Computed values

Within DFT-r2SCAN, ZnZrF6 (R-3) is found to have a total magnetic moment per atom of 0.00 μB/atom. Within DFT-r2SCAN, LaGd7Nb8O32 (C2) (remark: the magnetic order is undecided) is found to have a total magnetic moment per atom of 0.15 μB/atom. Within DFT-r2SCAN, AgAlTeS (Cc, monoclinic) is found to have a total magnetic moment per atom of 0.00 μB/atom. Within DFT-r2SCAN, LaFeSi (P4/nmm, tetragonal) is found to have a total magnetic moment per atom of 0.00 μB/atom. Pd2AuTe6 (P-31m, trigonal) was studied in optB86b-vdW, where its total magnetic moment per atom equals 0.00 μB/atom. Within DFT-r2SCAN, NpPd5Al2 (I4/mmm, tetragonal) is found to have a total magnetic moment per atom of 0.00 μB/atom. Within DFT-HSE06, Na2CdGeS4 (Pmn2_1, orthorhombic) is found to have a total magnetic moment per atom of 0.00 μB/atom. double perovskite Ba2ScTaO6 (Fm-3m) was studied in r2SCAN+rVV10, where its total magnetic moment per atom equals 0.00 μB/atom. LiPt2Te3 (P-3m1, trigonal) was studied in r2SCAN+rVV10, where its total magnetic moment per atom equals 0.00 μB/atom. CuGePS (Pmn2_1, orthorhombic) was studied in DFT-r2SCAN, where its total magnetic moment per atom equals 0.00 μB/atom. SmNbO4 (C2/c, monoclinic) was studied in r2SCAN+rVV10 (remark: 4f moments left out), where its total magnetic moment per atom equals 0.00 μB/atom. Within DFT-r2SCAN, RuPt3 (P4/mmm, tetragonal) is found to have a total magnetic moment per atom of 0.00 μB/atom.